Compound & Symmetry & Functional & Refractive index at 589 nm in a direction 34° from the a axis & Principal refractive index at 589 nm (11° from b) & Refractive index n for 589 nm light polarised at 34° to the c axis \\
\hline
C10H9Cl2HgN3 & P-1 & r2SCAN+rVV10 shifted to the HSE06 gap & 1.69 & 1.99 & 2.21 \\